Calculated properties

With PBEsol on HSE06 geometries, we obtain for N on O's site next to Si on Al's site in alpha-Al2O3 (R-3c) (charge +1, spin 1/2, about C1 symmetry, nucleus: O with 4 Al at 1.85 to 2.03 Å, 2.72 Å from the atom with the most spin) an isotropic hyperfine interaction with the oxygen-17 nucleus of -8.61 MHz, an A_dip(¹⁷O) (A∥ = A_iso + 2A_dip) of -8.27 MHz, an electric quadrupole interaction constant eQV_zz/h of O-17 of 2.21 MHz and a ∫(ρ↑ − ρ↓) dV over the atom's Voronoi cell of 0.050 electrons.
With r2SCAN on HSE06 geometries, we obtain for a defect pair of an interstitial lithium atom and an indium-on-hafnium substitution in monoclinic HfO2 (P2_1/c) (charge -1, spin 1/2, about C1 symmetry, nucleus: O with 4 Hf at 2.12 to 2.28 Å, 2.14 Å from the atom with the most spin) (remark: this charge is never the stable one; in a test radical the isotropic part was over 25% off the all-electron value) an isotropic hyperfine interaction with the oxygen-17 nucleus of -6.08 MHz and an A_dip(¹⁷O) (A∥ = A_iso + 2A_dip) of -6.61 MHz.
Calculations on Mn on Zr's site in monoclinic ZrO2 (P21/c) (charge -2, spin 5/2, about C1 symmetry, nucleus: O with 2 Zr at 1.98 to 2.01 Å and 1 Mn at 2.24 Å, 2.24 Å from the atom with the most spin) with hybrid DFT (HSE06) yield an isotropic hyperfine interaction with the oxygen-17 nucleus of -6.65 MHz, an A_dip(¹⁷O) (A∥ = A_iso + 2A_dip) of -1.30 MHz, an electric quadrupole interaction constant eQV_zz/h of O-17 of 0.61 MHz, an electric field gradient asymmetry parameter of 0.71, a ∫(ρ↑ − ρ↓) dV over the atom's Voronoi cell of 0.042 electrons and a s-orbital spin population in the atom's PAW sphere of 0.004 electrons.